With r2SCAN+rVV10 with HSE06 band edges, we obtain for S on the F site (SF) in F7PSn (P1) (site 1a at 0.03 0.95 0.43) (remark: further charges may be stable) a transition level ε(0/-1) measured from the VBM of 2.38 eV and a transition level ε(0/-1) measured down from the CBM of 3.86 eV.

With DFT (r2SCAN), we obtain for a neutral vacant Si site (VSi) in Al2Si2Sr3 (Immm) (Si-rich) an unrelaxed E_form of 2.68 eV.